Computed values

crystal  symmetry  case  theory  remark  result
Ni_Mo+V_S defect complex in free-standing 2H-MoS2 single layer  -  -  dielectric-dependent range-separated hybrid r2SCAN  such values missed their lab check  charge-state transition level (2−/−) referenced to the VBM 2.99 eV; charge-state transition level (2−/−) under the CBM -0.24 eV; (-1/-2) charge transition level relative to the vacuum level -3.67 eV
2H-MoSe2  -  substitutional Fe impurity at the Mo site  r2SCAN+rVV10 with HSE06 band edges  less sure for a partly filled d or f shell; a charge may not be stable; this method missed its lab check  charge-state transition level (2−/−) referenced to the VBM 1.14 eV; charge-state transition level (2−/−) under the CBM 0.25 eV
4H-SiC  -  substitutional P impurity at the C site neighboring a substitutional N impurity at the C site, most stable geometry for each charge state  HSE06  the pair may not be bound; its two charges lie on unlike sites or axes; not checked against measurements  charge-state transition level (+/2+) referenced to the VBM 2.62 eV; dε(+2/+1)/dP, referenced to the VBM 4 meV/GPa; pressure coefficient of the energy separation from the (+2/+1) level up to the CBM -1 meV/GPa
diamond (C)  -  interstitial H atom neighboring substitutional As, total spin moment of 1 μB in the +1 charge state and 0 μB in the 0 charge state, with a metastable structure in the +1 charge state  DD-r2SCAN  the pair isn't bound at some charges  charge-state transition level (0/+) referenced to the VBM 2.16 eV; charge-state transition level (0/+) under the CBM 3.43 eV
2H-WSe2  P6_3/mmc  vacancy on the Se sublattice, N↑ − N↓ equivalent to 0 μB at q = 0 and 1 μB at q = -1  DD-r2SCAN  -  charge-state transition level (−/0) referenced to the VBM 1.13 eV; charge-state transition level (−/0) under the CBM 0.32 eV
ordered Mg0.125Zn0.875Se  F-43m  substitutional P impurity at the Zn site, site 24g of an ordered alloy, 4 Se neighbours, ⟨d⟩ = 2.46 Å  r2SCAN with HSE06 band edges  a charge may not be stable; an unsure finite-size correction; the host's gap may be too narrow  charge-state transition level (2+/3+) referenced to the VBM 0.19 eV; charge-state transition level (2+/3+) under the CBM 2.30 eV
antiferrodistortive SrTiO3  -  substitutional Co impurity at the Ti site, total spin moment of 3 μB in the 0 charge state and 4 μB in the -1 charge state, with a metastable structure in the 0 charge state  HSE06  depends on the cell's size; the host itself traps this carrier about as well; may include a distortion of the host itself  charge-state transition level (−/0) referenced to the VBM 0.61 eV; charge-state transition level (−/0) under the CBM 2.74 eV
bixbyite In2O3  Ia-3  vacancy on the In sublattice neighboring a substitutional F impurity at the O site, In site with O coordination number 6 and average bond distance 2.19 Å, supercell moment 1 μB for charge -1, 0 μB for charge -2  HSE06  one charge is never the lowest (negative U)  charge-state transition level (2−/−) referenced to the VBM 1.64 eV; charge-state transition level (2−/−) under the CBM 0.97 eV
β-Si3N4  P6_3/m  interstitial H atom neighboring a substitutional Al impurity at the Si site, N↑ − N↓ equivalent to 1 μB at q = -1 and 0 μB at q = -2  r2SCAN  one charge is never the lowest (negative U); it has rearranged away from the named sites; the pair isn't bound at some charges; this method missed its lab check  charge-state transition level (2−/−) referenced to the VBM 2.60 eV; charge-state transition level (2−/−) under the CBM 2.38 eV
wurtzite AlN  P63mc  B on Al's site next to a vacancy of N, net spin 1 μB at charge -2 and 0 μB at charge -3, in a metastable form at charge -2  DD-r2SCAN  it has rearranged away from the named sites; one charge is never the lowest (negative U); the same atoms are lower as another defect  charge-state transition level (3−/2−) referenced to the VBM 5.58 eV; charge-state transition level (3−/2−) under the CBM 1.07 eV
substitutional Si on the Ge site in a freestanding puckered GeSe monolayer  -  -  HSE06  an unsure charge correction; such values missed their lab check  charge-state transition level (+/2+) referenced to the VBM -0.23 eV; charge-state transition level (+/2+) under the CBM 2.14 eV; (+2/+1) charge transition level relative to the vacuum level -5.35 eV
O_i in amorphous InGaZnO4  -  at a site where it rests at charge 0 as a peroxide ion, with O bonded to Ga at 2.04 Å, Zn at 2.16 Å, In at 2.27 Å, and O bonded to Ga at 2.06 Å, Ga at 2.15 Å, In at 2.42 Å  HSE06  a learned potential made the glass; not checked against measurements, and a related check on crystals missed; one site in one model; includes a lasting rearrangement of the glass  charge-state transition level (2−/0) referenced to the VBM 1.59 eV
single Y interstitial in a-C:H with 36% H content  -  average of the lowest-energy sites of the cells  r2SCAN+rVV10 on r2SCAN geometries  not checked against measurements; the glass is a bond-switching model; an electronic state is unsure; charge or spin leaves the guest in some cells; inside a band  charge-state transition level (+/2+) referenced to the VBM -0.70 eV
GaP  -  interstitial As atom  r2SCAN with HSE06 band edges  a lower state may be missing; the guest may have taken a host atom's site  charge-state transition level (0/+) referenced to the VBM 0.60 eV; charge-state transition level (0/+) under the CBM 1.66 eV
ordered Mg0.75Cd0.25Te  P-43m  interstitial Co atom, chemically ordered alloy  r2SCAN+rVV10 with HSE06 band edges  a lower state may be missing; spin-orbit coupling matters here, and is left out; less sure for a partly filled d or f shell; the host's gap may be too narrow  charge-state transition level (+/2+) referenced to the VBM 0.67 eV; charge-state transition level (+/2+) under the CBM 2.08 eV; charge-state transition level (−/+) referenced to the VBM 2.39 eV; charge-state transition level (−/+) under the CBM 0.37 eV
ordered In0.25Al0.75As  P-43m  substitutional Bi impurity at the In site, chemically ordered alloy  HSE06  spin-orbit coupling matters here, and is left out  charge-state transition level (+/2+) referenced to the VBM 0.54 eV; charge-state transition level (+/2+) under the CBM 1.61 eV; charge-state transition level (0/+) referenced to the VBM 1.03 eV; charge-state transition level (0/+) under the CBM 1.12 eV
alpha-Al2O3  R-3c  C on O's site next to Mg on Al's site, in its lowest form at each charge  r2SCAN  its two charges lie on unlike sites or axes; not checked against measurements  charge-state transition level (0/+) referenced to the VBM 2.33 eV; dε(+1/0)/dP, referenced to the VBM 5 meV/GPa; pressure coefficient of the energy separation from the (+1/0) level up to the CBM 44 meV/GPa
trigonal LiNbO3  -  substitutional Au impurity at the Nb site  HSE06  spin-orbit coupling matters here, and is left out; less sure for a partly filled d or f shell; the host's gap is unsure  charge-state transition level (2−/0) referenced to the VBM 2.51 eV; charge-state transition level (2−/0) under the CBM 2.62 eV
InP  -  native P interstitial, N↑ − N↓ equivalent to 0 μB at q = +1 and 1 μB at q = 0  r2SCAN  this method missed its lab check  charge-state transition level (0/+) referenced to the VBM 0.73 eV; charge-state transition level (0/+) under the CBM 0.30 eV
an extra Ti atom in amorphous Si2N2O  -  mean over cells' lowest sites  HSE06 on r2SCAN geometries  not checked against measurements; a learned potential made the glass; the guest binds to a flaw of the glass in some cells  charge-state transition level (2+/3+) referenced to the VBM 0.23 eV; charge-state transition level (+/2+) referenced to the VBM 1.35 eV; charge-state transition level (0/+) referenced to the VBM 2.91 eV
ordered Mg0.5Zn0.5O  Pmc2_1  substitutional Ru impurity at the Zn site, chemically ordered alloy  HSE06  less sure for a partly filled d or f shell; the host's gap may be too narrow  charge-state transition level (2+/3+) referenced to the VBM 0.38 eV; charge-state transition level (2+/3+) under the CBM 3.48 eV; charge-state transition level (+/2+) referenced to the VBM 1.95 eV; charge-state transition level (+/2+) under the CBM 1.92 eV; charge-state transition level (0/+) referenced to the VBM 2.61 eV; charge-state transition level (0/+) under the CBM 1.25 eV
single Ti impurity atom in glassy SiOₓ with x = 1.5  -  average of the lowest-energy sites of the cells  PBEsol on r2SCAN geometries  not checked against measurements; the glass is a bond-switching model; charge or spin leaves the guest in some cells  charge-state transition level (+/2+) referenced to the VBM 0.28 eV; charge-state transition level (0/+) referenced to the VBM 1.49 eV
added La atom in a-ZrSiO4  -  average of the lowest-energy sites of the cells  DD-PBE0 on r2SCAN geometries  not checked against measurements; a learned potential made the glass; charge or spin leaves the guest in some cells  charge-state transition level (2+/3+) referenced to the VBM 4.80 eV
Al7BN8  Cm  substitutional Ca impurity at the B site, chemically ordered alloy  DD-RSH-CAM  this method missed its lab check  charge-state transition level (0/+) referenced to the VBM 0.75 eV; charge-state transition level (0/+) under the CBM 5.15 eV; charge-state transition level (−/0) referenced to the VBM 1.12 eV; charge-state transition level (−/0) under the CBM 4.78 eV
ZrSiO4  I4_1/amd  interstitial Ru atom  HSE06  a lower state may be missing; less sure for a partly filled d or f shell; a charge may not be stable; an unsure finite-size correction; the carriers may be the host's own; the host's gap may be too narrow; this method missed its lab check  charge-state transition level (4+/5+) referenced to the VBM 0.19 eV; charge-state transition level (4+/5+) under the CBM 6.27 eV
Pb2ZrTiO6  R3m  Ir on Pb's site, on the 3a site with 9 O neighbours at a mean 2.77 Å  G0W0 from r2SCAN + r2SCAN relaxation energies  a lower state may be missing; spin-orbit coupling matters here, and is left out; less sure for a partly filled d or f shell; the host's gap is unsure; not converged with the cell's size; not checked against measurements  charge-state transition level (−/0) referenced to the VBM 1.85 eV
monoclinic HfO2  P2_1/c  substitutional Y impurity at the Hf site neighboring a substitutional Nb impurity at the Hf site, most stable geometry for each charge state  DD-r2SCAN  its two charges lie on unlike sites or axes; not checked against measurements  charge-state transition level (−/0) referenced to the VBM 4.42 eV; dε(0/-1)/dP, referenced to the VBM 20 meV/GPa; pressure coefficient of the energy separation from the (0/-1) level up to the CBM -12 meV/GPa
alpha-quartz SiO2  P3_221  substitutional P impurity at the Si site neighboring a substitutional B impurity at the Si site, total spin moment of 0 μB in the 0 charge state and 1 μB in the -1 charge state, with a metastable structure in the 0 charge state  DD-r2SCAN  one charge is never the lowest (negative U)  charge-state transition level (−/0) referenced to the VBM 9.37 eV; charge-state transition level (−/0) under the CBM 1.21 eV
single Ir impurity atom in low-density glassy SiO2  -  average of the lowest-energy sites of the cells  DD-PBE0 on r2SCAN geometries  not checked against measurements; the glass is a bond-switching model  charge-state transition level (+/2+) referenced to the VBM 4.32 eV; charge-state transition level (0/+) referenced to the VBM 5.15 eV; charge-state transition level (−/0) referenced to the VBM 7.97 eV
diamond-cubic Ge  Fd-3m  In on Ge's site next to S on Ge's site, in its lowest form at each charge  DD-r2SCAN  -  charge-state transition level (0/+) referenced to the VBM 0.39 eV; dε(+1/0)/dP, referenced to the VBM 17 meV/GPa; pressure coefficient of the energy separation from the (+1/0) level up to the CBM 31 meV/GPa
ZnTe  -  substitutional Ir impurity at the Zn site  DD-RSH-CAM  spin-orbit coupling matters here, and is left out; less sure for a partly filled d or f shell  charge-state transition level (0/+) referenced to the VBM 0.35 eV; charge-state transition level (0/+) under the CBM 2.46 eV; charge-state transition level (−/0) referenced to the VBM 1.55 eV; charge-state transition level (−/0) under the CBM 1.26 eV
substitutional Ti on the Se site in freestanding InSe monolayer  -  -  HSE06  the defect holds the carrier little better than the perfect sheet does; the same atoms are lower as another defect; such values missed their lab check  charge-state transition level (+/2+) referenced to the VBM -0.53 eV; charge-state transition level (+/2+) under the CBM 2.80 eV; (+2/+1) charge transition level relative to the vacuum level -6.96 eV